DFT results

At the r2SCAN meta-GGA level, Ti5Al2Sn (I4/mmm) shows a calculated band gap in the presence of spin-orbit coupling of 0.00 eV.